DFT results

| crystal | system | method | remark | initial-state chemical shift of the O 1s binding energy from its mean in the defect-free film [eV] | initial-state contribution to the O 1s binding energy shift, referenced to the same atom with no defect present [eV] |
|---|---|---|---|---|---|
| amorphous InGaO_x (In/Ga = 2/1) | O atom (bonded to 2 In and 1 Ga; 2.76 Å from the defect) at interstitial H (charge -1; as a hydroxyl; nearest metals In at 2.5 Å, Ga at 2.7 Å, In at 2.8 Å, In at 2.8 Å and Ga at 2.9 Å) | r²SCAN | not checked against measurements; a learned potential made the glass; it may ionize in a larger cell; metals trap two of the electrons, and in HSE06 such forms are almost never as stable as charge +1; includes a lasting rearrangement of the glass; without the cell's charged background, about 0.2 eV higher per unit of positive charge; with the core hole its sign may differ | -0.85 | -0.17 |
| amorphous multicomponent oxide with In, Ga and Zn cations in a mole ratio of 2:1:3 | O atom (bonded to 2 In and 1 Ga; 2.94 Å from the defect) at an O vacancy holding one H (charge -1; as H on metal; the missing O was bonded to 3 In and 1 Zn; nearest metals In at 2.0 Å, Zn at 2.4 Å, In at 2.4 Å, In at 2.5 Å and Zn at 2.9 Å) | r²SCAN | not checked against measurements; a learned potential made the glass; metals trap two of the electrons, and in HSE06 such forms are almost never as stable as charge +1; includes a lasting rearrangement of the glass; without the cell's charged background, about 0.2 eV higher per unit of positive charge; with the core hole its sign may differ | -0.21 | -0.27 |
| a-InGaZnO$_4$ (cooling rate 3 K/ps) | O atom (bonded to 2 Ga and 1 Zn; 3.25 Å from the defect) at an O vacancy with one H 3.7 Å away (charge -1; as H on metal; the missing O was bonded to 1 In, 1 Ga and 2 Zn; the metals nearest to the vacant site are Ga at 1.2 Å, Ga at 1.7 Å, Ga at 2.8 Å, Zn at 3.0 Å and In at 3.3 Å) | r²SCAN | not checked against measurements; a learned potential made the glass; it may ionize in a larger cell; metals trap two of the electrons, and in HSE06 such forms are almost never as stable as charge +1; without the cell's charged background, about 0.2 eV higher per unit of positive charge; with the core hole its sign may differ | -0.42 | -0.45 |
| amorphous InGaO_x (In/Ga = 1/5) | O atom (bonded to 3 Ga; 2.01 Å from the defect) at an O vacancy with two H 4.0 and 5.8 Å away (charge +2; as one H on metal and a hydroxyl; the missing O was bonded to 3 Ga; the metals nearest to the vacant site are Ga at 2.1 Å, Ga at 2.2 Å, Ga at 2.6 Å, Ga at 2.8 Å and Ga at 3.0 Å) | r²SCAN | not checked against measurements; a learned potential made the glass; includes a lasting rearrangement of the glass; without the cell's charged background, about 0.2 eV higher per unit of positive charge; with the core hole its sign may differ | 0.96 | 0.65 |